Computed values

Task: estimate the DFT (PBEsol) result for LaScCu2O2Te2 (P4mm).
Answer: atomic volume 18.1 Å³ per atom

Q: What does hybrid DFT (HSE06) give for Zn5Se2Te3 (R3m)?
A: The calculated Eg (direct) is 1.547 eV.